Task: estimate the HSE06 hybrid DFT result for a Si dangling bond (backed by three O) with added S near the interface of SiO2 on Si0.75Ge0.25(110) strained to Si (4.3 angstroms inside the SiO2 (amorphous) from interface 2) (remark: one site in one model; shallow levels aren't counted; a lower structure may be missing).
Answer: most stable defect charge state with the Fermi energy at the valence-band maximum of Si0.75Ge0.25 0.00 e and thermodynamically stable charge state at E_F = E_CBM in Si0.75Ge0.25 -1 e

Task: estimate the r2SCAN meta-GGA result for a Si vacancy with added H near the interface of pseudomorphic Si0.75Ge0.25 on Si(001) (at a depth of 3.4 Å in the Si0.75Ge0.25 from interface 1) (remark: one site in one model; shallow levels aren't counted).
Answer: most stable defect charge state with the Fermi energy at the valence-band maximum of Si0.75Ge0.25 0.00 e and thermodynamically stable charge state at E_F = E_CBM in Si0.75Ge0.25 -1 e

Q: What does TASK give for a near-interfacial H_i defect in a heterostructure of HfO2/SiO2 on Si0.75Ge0.25(001) epitaxially strained to Si (3.7 Å into the Si0.75Ge0.25 from interface 1, the upper (001) face of Si0.75Ge0.25 against SiO2, bonded to 2 Si at charge +1, bonded to 1 Si at charge -1) (remark: one site in one model; shallow levels aren't counted)?
A: The most stable defect charge state with the Fermi energy at the valence-band maximum of Si0.75Ge0.25 is 1 e and the thermodynamically stable charge state at E_F = E_CBM in Si0.75Ge0.25 is -1 e.